compound; symmetry; theory; B0 [GPa]; experiment
Mn3Cu4Te; Amm2; r²SCAN; 93; -
Mg2Ti3O8; P63mc; r²SCAN; 153; -
zinc-blende BeTe; -; r²SCAN; 59; bulk modulus 66.8 GPa
KU2O6; P4mm; r²SCAN+U; 148; -